| formula | symmetry | system | method | theoretical band gap [eV] | experiment |
|---|---|---|---|---|---|
| wurtzite ZnO | P63mc | +0.75% biaxial strain in the (0001) plane | HSE06@PBE | 2.44 | unstrained ZnO (adamantine, P63mc): band gap = 3.3 eV (300 K) |
| GeGaSbSe4 | - | nanosheet | HSE06@PBE | 0.60 | - |